Compound  Symmetry  System  Method  Largest local spin magnetic moment μ$_{spin}$ [μ_B]
AcCuTeO6  P312  +3.6% shear strain between [11-20] and [0001]  mBEEF  0.991